We ran PBEsol on InZnScO4 (R3m) (remark: without LO-TO splitting) and found that its highest optical phonon frequency at Γ is 626 cm⁻¹.